r2SCAN+rVV10 predicts that CuNi4Se5 (space group P21/m, no. 11) has a formation enthalpy of -0.32 eV atom⁻¹.
r²SCAN predicts that CaTiRhAgBi3 (space group Pmm2, no. 25) has a density of 8.79 g/cm³, an energy relative to competing phases of 147 meV/atom, a cohesive energy (E_coh) of 3.52 eV atom⁻¹ and a DOS at EF of 0.33 per eV per atom.
r²SCAN gives Nb5Co3 (space group P4/mmm, no. 123) an incompressibility of 187 GPa.
r2SCAN+U gives Na4MnO4 (space group Fmm2) an incompressibility of 56 GPa.
r2SCAN+rVV10 predicts that Ag2Hg3Se4 (space group P-43m, no. 215) has a net magnetic moment μ of 0.00 μ_B/atom.
r²SCAN predicts that the (100) surface of RbNa2P (space group Fm-3m) (remark: may be polar) has a surface energy γ of 0.65 J/m².
r2SCAN+rVV10 predicts that AgTaSb2Te6 (space group P-3, no. 147) has a calculated Eg of 0.00 eV.
r²SCAN predicts that CoTi7N8 (space group Fm-3m, no. 225) has a density of 5.56 g/cm³, an energy relative to competing phases of 42 meV/atom, a cohesive energy (E_coh) of 6.44 eV atom⁻¹ and a DOS at EF of 0.37 per eV per atom.
r²SCAN predicts that K2Cu4NiCoS5 (space group I-4m2, no. 119) has a max. atomic moment of 2.07 μ_B, a magnetization of 0.00 T, a modulus of the electron spin polarization P(EF) of 0.00 % and a ferromagnetic stabilization energy relative to the lowest competing magnetic order of -11 meV per magnetic atom.
r²SCAN gives SrMg2Ge (space group P4/nmm, no. 129) a formation enthalpy of -0.47 eV atom⁻¹.
r2SCAN+U gives Rb2NaCrF6 (space group Fm-3m) an incompressibility of 49 GPa.
r²SCAN gives Nb2PdSn2 (space group I4/mmm, no. 139) a density of 9.32 g/cm³, an energy relative to competing phases of 137 meV/atom, a cohesive energy (E_coh) of 4.89 eV atom⁻¹ and a DOS at EF of 0.58 per eV per atom.
r²SCAN predicts that Fe3Co3Ir2 (space group Amm2, no. 38) has a density of 12.11 g/cm³, an energy relative to competing phases of 69 meV/atom, a cohesive energy (E_coh) of 5.40 eV atom⁻¹ and a DOS at EF of 0.61 per eV per atom.
r²SCAN predicts that CaMgRh2O5 (space group Cmcm, no. 63) has a formation enthalpy of -1.89 eV atom⁻¹.
r2SCAN+rVV10 gives InZrSbO6 (space group P21/c) an average volume per atom of 12.1 Å³/atom.
HSE predicts that NaNiO2 (space group P3121, no. 152) has a net magnetic moment μ of 0.00 μ_B/atom.